First-principles data

Q: What does r2SCAN+rVV10 give for Ruddlesden-Popper-type Sr₃Zr₂O₇ (stress-free, space group Cmc21) (remark: not checked against measurements)?
A: The average Sr bond length is 2.618 Å, the smallest nearest-neighbor distance around Sr is 2.432 Å, the effective number of neighbours coordinating strontium is 6.6, the Δr_max(Sr) from the ideal site is 0.22 Å, the average Zr bond length is 2.096 Å and the smallest nearest-neighbor distance around Zr is 2.084 Å.

Task: estimate the r2SCAN+rVV10 result for perovskite-phase SrHfO₃ with Al occupying 1 of the Hf sites and F occupying 1 of the O sites in 8 formula units (space group P1, fully optimized lattice, most stable atomic arrangement found) (remark: not checked against measurements).
Answer: average Sr bond length 2.708 Å, smallest nearest-neighbor distance around Sr 2.481 Å, effective number of neighbours coordinating strontium 8.8, Δr_max(Sr) from the ideal site 0.15 Å, average Hf bond length 2.068 Å and smallest nearest-neighbor distance around Hf 1.969 Å

Task: estimate the r2SCAN+rVV10 result for perovskite-phase SrTiO₃ with La occupying 1 of the Sr sites and Al occupying 1 of the Ti sites in 4 formula units (lowest-energy configuration found, (001) film under -2% biaxial strain, space group P2) (remark: not checked against measurements; for one orientation of the dopants).
Answer: average Sr bond length 2.681 Å, smallest nearest-neighbor distance around Sr 2.568 Å, effective number of neighbours coordinating strontium 11.0, Δr_max(Sr) from the ideal site 0.09 Å, average La bond length 2.640 Å and smallest nearest-neighbor distance around La 2.525 Å

Q: What does r2SCAN+rVV10 give for the 4H polytype of SrGeO₃ (P21, zero stress) (remark: not checked against measurements; the 4H hexagonal cell's phonons weren't tested)?
A: The average Sr bond length is 2.734 Å, the effective number of neighbours coordinating strontium is 11.3, the average Ge bond length is 1.897 Å and the effective number of neighbours coordinating germanium is 6.

Q: What does r2SCAN+rVV10 give for perovskite SrTiO3 with 1 Zr for Ti in 4 formula units (stress-free, space group P1) (remark: not checked against measurements; its symmetry isn't settled)?
A: The average Sr bond length is 2.738 Å, the smallest nearest-neighbor distance around Sr is 2.548 Å, the effective number of neighbours coordinating strontium is 10.7, the Δr_max(Sr) from the ideal site is 0.12 Å, the average Zr bond length is 2.070 Å and the smallest nearest-neighbor distance around Zr is 2.060 Å.

Task: estimate the r2SCAN+rVV10 result for perovskite SrTiO3 ((001) film at +3% biaxial strain, space group Ima2) (remark: not checked against measurements).
Answer: average Sr bond length 2.752 Å, smallest nearest-neighbor distance around Sr 2.634 Å, effective number of neighbours coordinating strontium 11.0, Δr_max(Sr) from the ideal site 0.17 Å, average Ti bond length 1.932 Å and smallest nearest-neighbor distance around Ti 1.861 Å

Task: estimate the r2SCAN+rVV10 result for a (111) superlattice of perovskite SrTiO3 and CaHfO3 (1 and 1 cation planes in turn, stress-free, space group Pc) (remark: not checked against measurements).
Answer: average Sr bond length 2.652 Å, smallest nearest-neighbor distance around Sr 2.474 Å, effective number of neighbours coordinating strontium 8.8, Δr_max(Sr) from the ideal site 0.13 Å, average Ca bond length 2.506 Å and smallest nearest-neighbor distance around Ca 2.377 Å

Task: estimate the r2SCAN+rVV10 result for perovskite SrHfO₃:Ca (4 Ca_Sr per 8 f.u.) (one quasi-random cell, stress-free, space group Pm) (remark: not checked against measurements).
Answer: average Sr bond length 2.608 Å, smallest nearest-neighbor distance around Sr 2.453 Å, effective number of neighbours coordinating strontium 7.5, Δr_max(Sr) from the ideal site 0.23 Å, average Ca bond length 2.498 Å and smallest nearest-neighbor distance around Ca 2.341 Å

Q: What does r2SCAN+rVV10 give for a (001) superlattice of perovskite SrTiO3 and BaZrO3 (1 and 1 cation planes in turn, stress-free, space group Pc) (remark: not checked against measurements)?
A: The average Sr bond length is 2.765 Å, the smallest nearest-neighbor distance around Sr is 2.603 Å, the effective number of neighbours coordinating strontium is 10.3, the Δr_max(Sr) from the ideal site is 0.16 Å, the average Ba bond length is 2.850 Å and the smallest nearest-neighbor distance around Ba is 2.709 Å.

Task: estimate the r2SCAN+rVV10 result for SrSnO₃ perovskite ((001) layer biaxially strained by -2%, P21/m space group) (remark: not checked against measurements).
Answer: average Sr bond length 2.656 Å, smallest nearest-neighbor distance around Sr 2.468 Å, effective number of neighbours coordinating strontium 8.4, Δr_max(Sr) from the ideal site 0.13 Å, average Sn bond length 2.041 Å and smallest nearest-neighbor distance around Sn 2.022 Å

Task: estimate the r2SCAN+rVV10 result for a (001) superlattice of perovskite SrTiO3 and CaZrO3 (1 and 1 cation planes in turn, stress-free, space group Pc) (remark: not checked against measurements).
Answer: average Sr bond length 2.644 Å, smallest nearest-neighbor distance around Sr 2.448 Å, effective number of neighbours coordinating strontium 8.1, Δr_max(Sr) from the ideal site 0.16 Å, average Ca bond length 2.502 Å and smallest nearest-neighbor distance around Ca 2.364 Å

Task: estimate the r2SCAN+rVV10 result for SrTiO₃ perovskite (1 Al replacing Ti, 1 H interstitial, 8-f.u. cell) (space group P1, fully optimized lattice, most stable atomic arrangement found) (remark: not checked against measurements).
Answer: average Sr bond length 2.731 Å, smallest nearest-neighbor distance around Sr 2.572 Å, effective number of neighbours coordinating strontium 11.4, Δr_max(Sr) from the ideal site 0.12 Å, average Ti bond length 1.946 Å and smallest nearest-neighbor distance around Ti 1.813 Å

Q: What does r2SCAN+rVV10 give for Ruddlesden-Popper-type Sr₂TiO₄ (pseudomorphic (001) layer on SrRuO₃, I4/mmm symmetry) (remark: not checked against measurements)?
A: The average Sr bond length is 2.667 Å, the smallest nearest-neighbor distance around Sr is 2.459 Å, the effective number of neighbours coordinating strontium is 8.6, the Δr_max(Sr) from the ideal site is 0.03 Å, the average Ti bond length is 1.961 Å and the smallest nearest-neighbor distance around Ti is 1.955 Å.

Q: What does r2SCAN+rVV10 give for SrTiO₃ perovskite (1 Ga replacing Ti, 1 H interstitial, 4-f.u. cell) (lowest-energy ordering sampled, stress-free Pm structure) (remark: not checked against measurements)?
A: The average Sr bond length is 2.720 Å, the smallest nearest-neighbor distance around Sr is 2.572 Å, the effective number of neighbours coordinating strontium is 10.9, the Δr_max(Sr) from the ideal site is 0.13 Å, the average Ti bond length is 1.942 Å and the smallest nearest-neighbor distance around Ti is 1.810 Å.

Q: What does r2SCAN+rVV10 give for perovskite SrTiO3 with 1 Bi for Sr and 1 Li for Sr in 4 formula units (lowest arrangement found, stress-free, space group Pm) (remark: not checked against measurements)?
A: The average Sr bond length is 2.666 Å, the smallest nearest-neighbor distance around Sr is 2.468 Å, the effective number of neighbours coordinating strontium is 9.8, the Δr_max(Sr) from the ideal site is 0.30 Å, the average Li bond length is 2.182 Å and the smallest nearest-neighbor distance around Li is 2.090 Å.

Q: What does r2SCAN+rVV10 give for perovskite SrHfO₃ with 1 substitutional Sr_Hf and 1 V_O in 8 formula units (space group P1, fully optimized lattice, most stable atomic arrangement found) (remark: not checked against measurements)?
A: The average Sr bond length is 2.614 Å, the smallest nearest-neighbor distance around Sr is 2.297 Å, the effective number of neighbours coordinating strontium is 7, the Δr_max(Sr) from the ideal site is 0.34 Å, the average Hf bond length is 2.075 Å and the smallest nearest-neighbor distance around Hf is 1.883 Å.

Task: estimate the r2SCAN+rVV10 result for perovskite SrTiO₃:Hf (5 Hf_Ti per 8 f.u.) (space group P1, single quasi-random configuration, relaxed stress-free cell) (remark: not checked against measurements).
Answer: average Sr bond length 2.720 Å, smallest nearest-neighbor distance around Sr 2.482 Å, effective number of neighbours coordinating strontium 9.5, Δr_max(Sr) from the ideal site 0.16 Å, average Ti bond length 1.954 Å and smallest nearest-neighbor distance around Ti 1.865 Å

Task: estimate the r2SCAN+rVV10 result for Ruddlesden-Popper Sr₂TiO₄ with Ti-site Sn substitution (x = 1/4 per formula unit) (P4/m phase, no external stress) (remark: not checked against measurements).
Answer: average Sr bond length 2.673 Å, smallest nearest-neighbor distance around Sr 2.425 Å, effective number of neighbours coordinating strontium 8.5, Δr_max(Sr) from the ideal site 0.07 Å, average Sn bond length 2.025 Å and smallest nearest-neighbor distance around Sn 2.007 Å

Q: What does r2SCAN+rVV10 give for Ruddlesden-Popper-type Sr₄Ti₃O₁₀ (pseudomorphic (001) layer on SrRuO₃, I4/mmm symmetry) (remark: not checked against measurements)?
A: The average Sr bond length is 2.709 Å, the smallest nearest-neighbor distance around Sr is 2.471 Å, the effective number of neighbours coordinating strontium is 10.3, the Δr_max(Sr) from the ideal site is 0.02 Å, the average Ti bond length is 1.955 Å and the smallest nearest-neighbor distance around Ti is 1.940 Å.

Q: What does r2SCAN+rVV10 give for Ruddlesden-Popper-type Sr₅Ti₄O₁₃ ((001) film at +3% biaxial strain, space group Cmc21) (remark: not checked against measurements)?
A: The average Sr bond length is 2.717 Å, the smallest nearest-neighbor distance around Sr is 2.452 Å, the effective number of neighbours coordinating strontium is 9.9, the Δr_max(Sr) from the ideal site is 0.16 Å, the average Ti bond length is 1.943 Å and the smallest nearest-neighbor distance around Ti is 1.868 Å.

Task: estimate the r2SCAN+rVV10 result for a (111) superlattice of perovskite SrTiO3 and CaTiO3 (3 and 1 cation planes in turn, stress-free, space group P1) (remark: not checked against measurements).
Answer: average Sr bond length 2.709 Å, smallest nearest-neighbor distance around Sr 2.554 Å, effective number of neighbours coordinating strontium 11.0, Δr_max(Sr) from the ideal site 0.08 Å, average Ca bond length 2.589 Å and smallest nearest-neighbor distance around Ca 2.437 Å

Q: What does r2SCAN+rVV10 give for perovskite SrTiO3 with 1 Ti vacancy and 2 O vacancies in 8 formula units (lowest arrangement found, stress-free, space group P1) (remark: not checked against measurements)?
A: The average Sr bond length is 2.722 Å, the smallest nearest-neighbor distance around Sr is 2.557 Å, the effective number of neighbours coordinating strontium is 10.3, the Δr_max(Sr) from the ideal site is 0.23 Å, the average Ti bond length is 1.924 Å and the smallest nearest-neighbor distance around Ti is 1.717 Å.

Task: estimate the r2SCAN+rVV10 result for Ruddlesden-Popper-type Sr₄Ti₃O₁₀ ((001) film clamped to the lattice of SrVO3, space group Cmce) (remark: not checked against measurements).
Answer: average Sr bond length 2.676 Å, smallest nearest-neighbor distance around Sr 2.491 Å, effective number of neighbours coordinating strontium 10.1, Δr_max(Sr) from the ideal site 0.04 Å, average Ti bond length 1.936 Å and smallest nearest-neighbor distance around Ti 1.912 Å

Q: What does r2SCAN+rVV10 give for Sr₂TiO₄:K,Ta (RP structure, 1 K_Sr and 1 Ta_Ti per 4 f.u.) (Pmm2 symmetry, lowest in energy of the configurations tested, relaxed at zero stress) (remark: not checked against measurements)?
A: The average Sr bond length is 2.677 Å, the smallest nearest-neighbor distance around Sr is 2.426 Å, the effective number of neighbours coordinating strontium is 8.6, the Δr_max(Sr) from the ideal site is 0.09 Å, the average K bond length is 2.732 Å and the smallest nearest-neighbor distance around K is 2.516 Å.

Task: estimate the r2SCAN+rVV10 result for perovskite SrTiO₃:Zr (5 Zr_Ti per 8 f.u.) (space group P1, single quasi-random configuration, relaxed stress-free cell) (remark: not checked against measurements).
Answer: average Sr bond length 2.710 Å, smallest nearest-neighbor distance around Sr 2.471 Å, effective number of neighbours coordinating strontium 9.1, Δr_max(Sr) from the ideal site 0.19 Å, average Ti bond length 1.952 Å and smallest nearest-neighbor distance around Ti 1.858 Å

Task: estimate the r2SCAN+rVV10 result for perovskite SrTiO₃ with 1 substitutional Ti_Sr and 1 V_Sr in 4 formula units (space group P1, fully optimized lattice, most stable atomic arrangement found) (remark: not checked against measurements).
Answer: average Sr bond length 2.629 Å, smallest nearest-neighbor distance around Sr 2.448 Å, effective number of neighbours coordinating strontium 9.2, Δr_max(Sr) from the ideal site 0.36 Å, average Ti bond length 1.894 Å and smallest nearest-neighbor distance around Ti 1.745 Å

Task: estimate the r2SCAN+rVV10 result for perovskite SrTiO₃:Hf (1 Hf_Ti per 8 f.u.) (stress-free, space group R3) (remark: not checked against measurements).
Answer: average Sr bond length 2.731 Å, smallest nearest-neighbor distance around Sr 2.560 Å, effective number of neighbours coordinating strontium 10.9, Δr_max(Sr) from the ideal site 0.11 Å, average Ti bond length 1.949 Å and smallest nearest-neighbor distance around Ti 1.884 Å

Task: estimate the r2SCAN+rVV10 result for perovskite SrTiO3 with 4 Ba for Sr in 8 formula units (one quasi-random cell, (001) film clamped to the lattice of LaNiO3, space group P42mc) (remark: not checked against measurements; functionals give different forms of the perovskite cell; for one orientation of the dopants).
Answer: average Sr bond length 2.671 Å, smallest nearest-neighbor distance around Sr 2.562 Å, effective number of neighbours coordinating strontium 9.7, Δr_max(Sr) from the ideal site 0.36 Å, average Ba bond length 2.803 Å and smallest nearest-neighbor distance around Ba 2.715 Å

Q: What does r2SCAN+rVV10 give for perovskite SrTiO₃ with 2 substitutional Y_Ti and 1 V_O in 4 formula units (lowest-energy ordering sampled, stress-free Pm structure) (remark: not checked against measurements)?
A: The average Sr bond length is 2.596 Å, the smallest nearest-neighbor distance around Sr is 2.416 Å, the effective number of neighbours coordinating strontium is 6.2, the Δr_max(Sr) from the ideal site is 0.29 Å, the average Ti bond length is 1.907 Å and the smallest nearest-neighbor distance around Ti is 1.886 Å.

Q: What does r2SCAN+rVV10 give for the 8-formula-unit perovskite SrTiO₃ cell containing 1 N and 1 F in place of O atoms (space group P1, fully optimized lattice, most stable atomic arrangement found) (remark: not checked against measurements; its symmetry isn't settled)?
A: The average Sr bond length is 2.744 Å, the smallest nearest-neighbor distance around Sr is 2.569 Å, the effective number of neighbours coordinating strontium is 11.5, the Δr_max(Sr) from the ideal site is 0.08 Å, the average Ti bond length is 1.948 Å and the smallest nearest-neighbor distance around Ti is 1.818 Å.

Q: What does r2SCAN+rVV10 give for Ruddlesden-Popper-type Sr₂TiO₄ (pseudomorphic (001) layer on LaNiO₃, I4/mmm symmetry) (remark: not checked against measurements)?
A: The average Sr bond length is 2.648 Å, the smallest nearest-neighbor distance around Sr is 2.482 Å, the effective number of neighbours coordinating strontium is 8.8, the Δr_max(Sr) from the ideal site is 0.05 Å, the average Ti bond length is 1.930 Å and the smallest nearest-neighbor distance around Ti is 1.903 Å.

Q: What does r2SCAN+rVV10 give for 4H hexagonal SrZrO3 (stress-free, space group P31c) (remark: not checked against measurements; the 4H hexagonal cell's phonons weren't tested)?
A: The average Sr bond length is 2.558 Å, the effective number of neighbours coordinating strontium is 5.6, the average Zr bond length is 2.102 Å and the effective number of neighbours coordinating zirconium is 5.9.